First-principles data

CuAuWTe4 in P-42c, tetragonal (temperature: 300) was studied in r2SCAN, where its lattice thermal conductivity along the most conductive direction at 300 K (BTE, r2SCAN) equals 2.18 W m-1 K-1, its r2SCAN-BTE orientationally averaged lattice thermal conductivity at 300 K in the isotopically pure limit equals 1.66 W m-1 K-1, its relative weight of four-phonon processes in the scattering of heat-conducting phonons at 300 K (r2SCAN Boltzmann transport) equals 9.5 %, its Λ at κ_cum/κ_L = 0.5 (r2SCAN phonon BTE, 300 K) equals 43.2 nm, its lattice thermal conductivity κ_a at 300 K from r2SCAN BTE calculations equals 1.38 W m-1 K-1 and its lattice contribution to the thermal conductivity along b at 300 K (Boltzmann transport, r2SCAN meta-GGA) equals 1.38 W m-1 K-1.

Ag2ZnPtO4 in P-31m, trigonal (temperature: 300, grain: 50) was studied in r2SCAN, where its lattice thermal conductivity along the most conductive direction at 300 K (BTE, r2SCAN) equals 10.28 W m-1 K-1, its r2SCAN-BTE orientationally averaged lattice thermal conductivity at 300 K in the isotopically pure limit equals 10.03 W m-1 K-1, its relative weight of four-phonon processes in the scattering of heat-conducting phonons at 300 K (r2SCAN Boltzmann transport) equals 17.7 %, its Λ at κ_cum/κ_L = 0.5 (r2SCAN phonon BTE, 300 K) equals 93.4 nm, its lattice thermal conductivity κ_a at 300 K from r2SCAN BTE calculations equals 9.73 W m-1 K-1 and its lattice contribution to the thermal conductivity along b at 300 K (Boltzmann transport, r2SCAN meta-GGA) equals 9.73 W m-1 K-1.

ZnGa2SnP4 in I-42m (temperature: 300) was studied in r2SCAN, where its lattice thermal conductivity along the most conductive direction at 300 K (BTE, r2SCAN) equals 50.71 W m-1 K-1, its r2SCAN-BTE orientationally averaged lattice thermal conductivity at 300 K in the isotopically pure limit equals 56.87 W m-1 K-1, its relative weight of four-phonon processes in the scattering of heat-conducting phonons at 300 K (r2SCAN Boltzmann transport) equals 13.5 %, its Λ at κ_cum/κ_L = 0.5 (r2SCAN phonon BTE, 300 K) equals 531.9 nm, its lattice thermal conductivity κ_a at 300 K from r2SCAN BTE calculations equals 50.71 W m-1 K-1 and its lattice contribution to the thermal conductivity along b at 300 K (Boltzmann transport, r2SCAN meta-GGA) equals 50.71 W m-1 K-1.

Within r2SCAN, ZnGe(BO3)2 in R-3, rhombohedral (temperature: 300, grain: 20) is found to have a lattice thermal conductivity along the most conductive direction at 300 K (BTE, r2SCAN) of 12.61 W m-1 K-1, a r2SCAN-BTE orientationally averaged lattice thermal conductivity at 300 K in the isotopically pure limit of 11.69 W m-1 K-1, a relative weight of four-phonon processes in the scattering of heat-conducting phonons at 300 K (r2SCAN Boltzmann transport) of 7.1 %, a Λ at κ_cum/κ_L = 0.5 (r2SCAN phonon BTE, 300 K) of 35.8 nm, a lattice thermal conductivity κ_a at 300 K from r2SCAN BTE calculations of 12.61 W m-1 K-1 and a lattice contribution to the thermal conductivity along b at 300 K (Boltzmann transport, r2SCAN meta-GGA) of 12.61 W m-1 K-1.

Mg2W3O8 in P63mc, hexagonal (temperature: 300) was studied in r2SCAN, where its lattice thermal conductivity along the most conductive direction at 300 K (BTE, r2SCAN) equals 24.31 W m-1 K-1, its r2SCAN-BTE orientationally averaged lattice thermal conductivity at 300 K in the isotopically pure limit equals 20.23 W m-1 K-1, its relative weight of four-phonon processes in the scattering of heat-conducting phonons at 300 K (r2SCAN Boltzmann transport) equals 1.7 %, its Λ at κ_cum/κ_L = 0.5 (r2SCAN phonon BTE, 300 K) equals 106.4 nm, its lattice thermal conductivity κ_a at 300 K from r2SCAN BTE calculations equals 24.31 W m-1 K-1 and its lattice contribution to the thermal conductivity along b at 300 K (Boltzmann transport, r2SCAN meta-GGA) equals 24.31 W m-1 K-1.

Within r2SCAN+rVV10, Sr4Sb2Te in I-42d, tetragonal (temperature: 300) is found to have a lattice thermal conductivity along the most conductive direction at 300 K (BTE, r2SCAN) of 1.66 W m-1 K-1, a r2SCAN-BTE orientationally averaged lattice thermal conductivity at 300 K in the isotopically pure limit of 1.59 W m-1 K-1, a relative weight of four-phonon processes in the scattering of heat-conducting phonons at 300 K (r2SCAN Boltzmann transport) of 10.5 %, a Λ at κ_cum/κ_L = 0.5 (r2SCAN phonon BTE, 300 K) of 11.8 nm, a lattice thermal conductivity κ_a at 300 K from r2SCAN BTE calculations of 1.54 W m-1 K-1 and a lattice contribution to the thermal conductivity along b at 300 K (Boltzmann transport, r2SCAN meta-GGA) of 1.54 W m-1 K-1.

Be2PdSe3 in P42/mmc (temperature: 300) was studied in r2SCAN, where its lattice thermal conductivity along the most conductive direction at 300 K (BTE, r2SCAN) equals 40.44 W m-1 K-1, its r2SCAN-BTE orientationally averaged lattice thermal conductivity at 300 K in the isotopically pure limit equals 36.91 W m-1 K-1, its relative weight of four-phonon processes in the scattering of heat-conducting phonons at 300 K (r2SCAN Boltzmann transport) equals 6.4 %, its Λ at κ_cum/κ_L = 0.5 (r2SCAN phonon BTE, 300 K) equals 82.9 nm, its lattice thermal conductivity κ_a at 300 K from r2SCAN BTE calculations equals 40.44 W m-1 K-1 and its lattice contribution to the thermal conductivity along b at 300 K (Boltzmann transport, r2SCAN meta-GGA) equals 40.44 W m-1 K-1.

Th2Ta2ON4S2 in I4/mmm, tetragonal (temperature: 300) was studied in r2SCAN, where its lattice thermal conductivity along the most conductive direction at 300 K (BTE, r2SCAN) equals 14.29 W m-1 K-1, its r2SCAN-BTE orientationally averaged lattice thermal conductivity at 300 K in the isotopically pure limit equals 10.96 W m-1 K-1, its relative weight of four-phonon processes in the scattering of heat-conducting phonons at 300 K (r2SCAN Boltzmann transport) equals 5.3 %, its Λ at κ_cum/κ_L = 0.5 (r2SCAN phonon BTE, 300 K) equals 36.3 nm, its lattice thermal conductivity κ_a at 300 K from r2SCAN BTE calculations equals 14.29 W m-1 K-1 and its lattice contribution to the thermal conductivity along b at 300 K (Boltzmann transport, r2SCAN meta-GGA) equals 14.29 W m-1 K-1.

Sr3SnI2 in C2/m, monoclinic (temperature: 300) was studied in r2SCAN+rVV10, where its lattice thermal conductivity along the most conductive direction at 300 K (BTE, r2SCAN) equals 0.62 W m-1 K-1, its r2SCAN-BTE orientationally averaged lattice thermal conductivity at 300 K in the isotopically pure limit equals 0.56 W m-1 K-1, its relative weight of four-phonon processes in the scattering of heat-conducting phonons at 300 K (r2SCAN Boltzmann transport) equals 20.0 %, its Λ at κ_cum/κ_L = 0.5 (r2SCAN phonon BTE, 300 K) equals 11.0 nm, its lattice thermal conductivity κ_a at 300 K from r2SCAN BTE calculations equals 0.61 W m-1 K-1 and its lattice contribution to the thermal conductivity along b at 300 K (Boltzmann transport, r2SCAN meta-GGA) equals 0.54 W m-1 K-1.

Within r2SCAN, zinc-blende ZnS in F-43m (temperature: 300) is found to have a lattice thermal conductivity along the most conductive direction at 300 K (BTE, r2SCAN) of 35.96 W m-1 K-1, a r2SCAN-BTE orientationally averaged lattice thermal conductivity at 300 K in the isotopically pure limit of 40.50 W m-1 K-1, a relative weight of four-phonon processes in the scattering of heat-conducting phonons at 300 K (r2SCAN Boltzmann transport) of 18.5 %, a Λ at κ_cum/κ_L = 0.5 (r2SCAN phonon BTE, 300 K) of 290.4 nm, a lattice thermal conductivity κ_a at 300 K from r2SCAN BTE calculations of 35.96 W m-1 K-1 and a lattice contribution to the thermal conductivity along b at 300 K (Boltzmann transport, r2SCAN meta-GGA) of 35.96 W m-1 K-1. As measured, it has a thermal conductivity of 27 W/(m K) (m-ZnS grade).

Within r2SCAN, BeZn2SiAsPSe2 in Pmm2 (temperature: 300) is found to have a lattice thermal conductivity along the most conductive direction at 300 K (BTE, r2SCAN) of 24.75 W m-1 K-1, a r2SCAN-BTE orientationally averaged lattice thermal conductivity at 300 K in the isotopically pure limit of 22.32 W m-1 K-1, a relative weight of four-phonon processes in the scattering of heat-conducting phonons at 300 K (r2SCAN Boltzmann transport) of 7.6 %, a Λ at κ_cum/κ_L = 0.5 (r2SCAN phonon BTE, 300 K) of 153.5 nm, a lattice thermal conductivity κ_a at 300 K from r2SCAN BTE calculations of 23.55 W m-1 K-1 and a lattice contribution to the thermal conductivity along b at 300 K (Boltzmann transport, r2SCAN meta-GGA) of 24.75 W m-1 K-1.

Within r2SCAN+rVV10, Cs2BeGeTe4 in Cc, monoclinic is found to have a lattice thermal conductivity along the most conductive direction at 300 K (BTE, r2SCAN) of 0.63 W m-1 K-1.